Simulation summary

DFT-PBEsol run on Ag2K2SiGeO6 in C2 finished: me* = 0.39 mₑ
PBEsol+D3 run on diindium pentatelluride in Cmc21, sheet, 2-layer slab finished: E_vac − E_VBM = 5.0 eV